Computed values

Sn$_2$NbS$_6$ (#162), freestanding sheet, number of layers: 3 by r2SCAN+D3(BJ) → theoretical band gap E$_g$ 0.00 eV
WSTe (Pmma), sheet, 1 layer by r2SCAN+D3(BJ) → E$_{vac}$ − E$_{VBM}$ 5.11 eV
As2Se3, sheet by PBEsol+D3 → electron affinity 4.75 eV
Bi$_2$RhCa(101) surface (#129), film thickness 8.2 Å by rev-vdW-DF2 (remark: doubtful: it includes the strain energy of another functional's geometry) → surface energy per unit area 0.57 J/m²
Hf4ZrCN4 (I4mm), neutral C interstitial, 50-atom cell by hybrid DFT (HSE06) → DOS within ~0.4 eV of E$_F$ 0.218 states/eV per atom
Al$_3$NiRh$_2$(101) surface (#123), film thickness 11.2 Å by DFT (r2SCAN) → electron work function 3.93 eV
LaAu4AgGa2 (R-3m) by DFT-PBEsol → bulk modulus B 105 GPa
AlAuTi, (11$\bar{2}$0) thin film, ~9 Å thick, outermost Al replaced by In by MVS → electron work function 4.47 eV